Computed values

## pristine Mo(110), one impact of a neutral 25 eV Xe atom, normally incident, aimed 0.87 Å from a top-layer Mo atom and 0.84 Å from one 2.1 Å deep, substrate temperature 0 K, depths relative to the highest substrate atom, negative above it
r²SCAN molecular dynamics results
remark: one trajectory, not a mean
gain in potential energy (at 1.3 fs): -0.05 eV
gain in potential energy (at 11.6 fs): -0.07 eV
gain in potential energy (at 22.3 fs): -0.03 eV
gain in potential energy (at 33 fs): 0.43 eV
gain in potential energy (at 44 fs): 4.11 eV
gain in potential energy (at 54.6 fs): 10.35 eV